{"compound": "dolomite-type CaSn(BO3)2", "method": "r2SCAN", "theoretical minimum direct band gap [eV]": 5.10}
{"compound": "Si host + 2 N + 1 H (q = +1, config. 016200)", "method": "PBEsol", "total energy change from the initial state [eV]": -0.96}
{"compound": "scheelite-type BaWO4", "system": "ion: H, by: interstitial, directions: 1", "method": "PBEsol (on a learned potential's structures, which DFT didn't relax again where its forces were small, with any size correction from that potential's own relaxations)", "H interstitial migration barrier [eV]": 0.23}
{"compound": "vacancy-ordered double perovskite Cs2ZrCl6", "measured": "density 3.33 g/cm³ (cubic)", "method": "r2SCAN+rVV10", "ρ_calc [g/cm3]": 3.45, "energy relative to competing phases [meV atom⁻¹]": -161, "cohesive energy [eV per atom]": 4.11}
{"compound": "Rh2O3", "space_group": "Pbcn", "method": "r2SCAN", "net magnetization [μB/atom]": 0.00}
{"compound": "orthorhombic perovskite NaTaO3", "space_group": "Pnma", "method": "r2SCAN", "net magnetization [μB/atom]": 0.00}
{"compound": "HgAl2S4", "space_group": "I-4", "method": "a search for surface states (r2SCAN)", "theoretical extension of empty surface states into the gap from the conduction band edge [eV]": 0.00, "theoretical in-gap extent of occupied surface states above the bulk VBM [eV]": 0.81, "theoretical part of the energy gap Eg taken up by surface states [eV]": 0.81}
{"compound": "Bi5NbO8(AsO4)2", "space_group": "P2", "method": "HSE06", "theoretical minimum direct band gap [eV]": 2.41}